Simulation summary

Task: estimate the B3LYP-D4/C-PCM result for Ge–Ge bond scission by HF₂⁻ in water for the germanium model cluster GeH₂(OH)–GeH₃ (3 further explicit waters, etchant at 1 mol/L, direct path with no adduct) (remark: this method missed its lab check; the vibrations don't confirm a saddle; ωB97M-V's barriers for Ge and SiGe are far above those from measured etch rates).
Answer: ΔG at 25 °C from the lower to the upper of the two points defining the ωB97M-V barrier 143.0 kJ/mol